- monoclinic BaSrSb2As2 (No. 6): r²SCAN+rVV10 bulk modulus B_0 40 GPa
- Cu6TaO8 (I422): r2SCAN ρ 6.02 g/cm^3